Computed values

As measured, BeSO4 (I-4) has a density of 2.443 g/cm³ (tetragonal). With DFT-r2SCAN, we obtain for α-BeSO4 a density of 2.50 g/cm³, an energy above competing phases of -185 meV/atom and a cohesive energy of 5.00 eV/atom.
Experiment gives MnO (manganosite, Fm-3m) a density of 5.46 g/cm³. With r2SCAN+U+rVV10, we obtain for MnO in P42/mnm, No. 136 a density of 4.28 g/cm³ and an energy above competing phases of 65 meV/atom.
Calculations on EuOCl in P4/nmm, No. 129 with r2SCAN+rVV10 yield a density of 4.30 g/cm³, an energy above competing phases of 474 meV/atom, a cohesive energy of 4.71 eV/atom and a states at Fermi level of 0.82 per eV per atom.
With r2SCAN+U, we obtain for Y2MnO4(AsO4) in I-4m2, No. 119 a density of 4.61 g/cm³ and an energy above competing phases of 67 meV/atom.
With r2SCAN+D4, we obtain for Li2AlNbO5 in P4/nmm, No. 129 a density of 3.64 g/cm³ and an energy above competing phases of 50 meV/atom.
Calculations on Li2Ca in P63/mmc, No. 194 with DFT-r2SCAN yield a density of 1.03 g/cm³, a cohesive energy of 1.69 eV/atom and a states at Fermi level of 0.70 per eV per atom.
Calculations on KMn3O4 in I-4 with r2SCAN+U yield a density of 4.09 g/cm³ and an energy above competing phases of 141 meV/atom.
With DFT-PBE, we obtain for AgAuOF2 in Pnma a density of 7.19 g/cm³, an energy above competing phases of 30 meV/atom and a cohesive energy of 2.90 eV/atom.
Calculations on Hf2OsTe2 in R3m with r2SCAN+rVV10 yield a density of 10.33 g/cm³, an energy above competing phases of 530 meV/atom, a cohesive energy of 5.76 eV/atom and a states at Fermi level of 0.39 per eV per atom.
With r2SCAN+D4, we obtain for NbI3 in C2/m, No. 12 a density of 5.51 g/cm³ and a states at Fermi level of 0.121 per eV per atom.
With r2SCAN+U, we obtain for NiMnWO6 in P42nm a density of 7.10 g/cm³ and an energy above competing phases of 37 meV/atom.
With DFT-r2SCAN, we obtain for TiAuIn in P63/mmc, No. 194 (NM calculation) a density of 10.80 g/cm³, a cohesive energy of 3.81 eV/atom and a states at Fermi level of 0.964 per eV per atom.